Q: What does DFT (LDA) give for TaMo2 [Fd-3m]?
A: The density of states within about 0.2 eV of the Fermi level is 1.088 states/eV per atom, the shear modulus (Hill average) is 50.64 GPa, the Young's modulus (Hill average) is 142.7 GPa, the elastic constant C11 is 307.2 GPa, the elastic constant C12 is 236.6 GPa and the elastic constant C44 is 64.47 GPa.

Q: What does AM05 give for FeSi5 [I4/mcm] (-3% biaxial strain in the (001) plane, other dimensions held)?
A: The density of states within about 0.4 eV of the Fermi level is 0.460 states/eV per atom.